According to HSE06+D3(BJ), a free-standing 2D crystal of PtTeSe4 in P-1, triclinic (3L) has a valence band maximum below the vacuum level of 5.4 eV.
At the rVV10 level, a free-standing 2D crystal of InGa3Se3S in Pm, monoclinic (1 monolayer) shows a valence band maximum below the vacuum level of 6.1 eV.
At the r²SCAN level, Ga2GeSe(110) surface in I-42d, tetragonal (4.0 Å slab) shows a valence band maximum below the vacuum level of 5.4 eV.
At the GGA-PBEsol level, the (100) surface of Cs2SnCl2At2 in I4/mmm (13.9 Å film) shows a valence band maximum below the vacuum level of 4.6 eV.
According to GGA-PBEsol, the (001) surface of ScSeS in C2/m (10.1 Å film) has a valence band maximum below the vacuum level of 5.1 eV.
According to HSE, KNa2Sb(110) surface in Fm-3m, cubic (5.4 Å slab) has a valence band maximum below the vacuum level of 2.8 eV.
According to HSE, InAl3As3Sb(010) surface in Cm, monoclinic (6.3 Å slab) has a valence band maximum below the vacuum level of 5.6 eV.
At the HISS level, MgZnTe2(010) surface in Pna21, orthorhombic (13.3 Å slab) shows a valence band maximum below the vacuum level of 6.4 eV.
At the r2SCAN+D3(BJ) level, the (100) surface of MgCd2S3 in Cmc21 (6.1 Å film) shows a valence band maximum below the vacuum level of 6.5 eV.
According to sX-LDA, the (100) surface of monoclinic HfO2 in P21/c (5.0 Å film) has a valence band maximum below the vacuum level of 8.7 eV.
According to GGA-PBEsol, KHgTlTe(110) surface in F-43m, cubic (11.3 Å slab) (remark: doubtful: the cells may differ in a second way, such as a distortion that only some of them made, so their differences needn't come from the stated change) has a valence band maximum below the vacuum level of 3.9 eV.
According to r2SCAN+D3(BJ), a free-standing 2D crystal of ScInS3 in Cmc21, orthorhombic (2L) has a valence band maximum below the vacuum level of 6.7 eV.